| Formula | Symmetry | Theory | Result |
|---|---|---|---|
| ordered Ba0.5Sr0.5F | R-3m | PET-MAD-S 1.6 (machine-learned potential) | elastic tensor component C44 18.14 GPa; Poisson's ratio νH in the Hill approximation 0.265; polycrystalline P-wave velocity 4.007 km/s; polycrystalline transverse sound velocity 2.264 km/s; ΘD (elastic) 245.7 K |
| ordered Ga0.375Al0.625P0.125As0.875 | R3m | MACE-MPA-0 (machine-learned potential) | elastic tensor component C44 31.49 GPa; Poisson's ratio νH in the Hill approximation 0.302; theoretical Vickers hardness (Hv, empirical model) 5.471 GPa; polycrystalline P-wave velocity 5.621 km/s; polycrystalline transverse sound velocity 2.995 km/s; ΘD (elastic) 349.7 K |
| ZrTaCa2O6 | R3 | MACE-MPA-0 (machine-learned potential) | elastic tensor component C44 62.98 GPa; Poisson's ratio νH in the Hill approximation 0.328; polycrystalline P-wave velocity 6.054 km/s; polycrystalline transverse sound velocity 3.061 km/s; ΘD (elastic) 432.0 K |
| Cs3PoF | Pm-3m | DFT-PBEsol | elastic tensor component C44 8.99 GPa; Poisson's ratio νH in the Hill approximation 0.256; polycrystalline P-wave velocity 2.420 km/s; polycrystalline transverse sound velocity 1.387 km/s; ΘD (elastic) 134.9 K |
| SnAg2BeSe4 | I-42m | PET-MAD-S 1.6 (machine-learned potential) | elastic tensor component C44 24.35 GPa; Poisson's ratio νH in the Hill approximation 0.336; polycrystalline P-wave velocity 3.743 km/s; polycrystalline transverse sound velocity 1.860 km/s; ΘD (elastic) 214.0 K |
| NpCl3 | P63/m | DFT-PBEsol | elastic tensor component C44 30.10 GPa; largest local spin magnetic moment μ_spin 3.929 μ_B; Poisson's ratio νH in the Hill approximation 0.268; polycrystalline P-wave velocity 3.392 km/s; polycrystalline transverse sound velocity 1.909 km/s; ΘD (elastic) 218.9 K |
| NiAg3 | P4/mmm | EAM (force field) | elastic tensor component C44 52.72 GPa; Poisson's ratio νH in the Hill approximation 0.353; polycrystalline P-wave velocity 3.988 km/s; polycrystalline transverse sound velocity 1.900 km/s; ΘD (elastic) 253.1 K |
| In4SiC4 | P63mc | SevenNet-l3i5 (machine-learned potential) | elastic tensor component C44 48.74 GPa; Poisson's ratio νH in the Hill approximation 0.303; polycrystalline P-wave velocity 5.484 km/s; polycrystalline transverse sound velocity 2.918 km/s; ΘD (elastic) 388.3 K |
| RuNaRbF6 | P312 | DFT-PBEsol | elastic tensor component C44 11.62 GPa; largest local spin magnetic moment μ_spin 1.267 μ_B; Poisson's ratio νH in the Hill approximation 0.322; polycrystalline P-wave velocity 3.238 km/s; polycrystalline transverse sound velocity 1.660 km/s; ΘD (elastic) 210.0 K |
| HoFe3Zn2 | P6/mmm | PET-OMat-S (machine-learned potential) | elastic tensor component C44 54.84 GPa; Poisson's ratio νH in the Hill approximation 0.260; polycrystalline P-wave velocity 4.387 km/s; polycrystalline transverse sound velocity 2.499 km/s; ΘD (elastic) 334.2 K |
| BiOF | R-3m | MACE-MPA-0 (machine-learned potential) | elastic tensor component C44 26.19 GPa; Poisson's ratio νH in the Hill approximation 0.270; polycrystalline P-wave velocity 3.282 km/s; polycrystalline transverse sound velocity 1.842 km/s; ΘD (elastic) 241.4 K |
| PdCoSrO6 | P312 | PET-OMat-S (machine-learned potential) | elastic tensor component C44 35.24 GPa; Poisson's ratio νH in the Hill approximation 0.337; polycrystalline P-wave velocity 5.273 km/s; polycrystalline transverse sound velocity 2.615 km/s; ΘD (elastic) 367.9 K |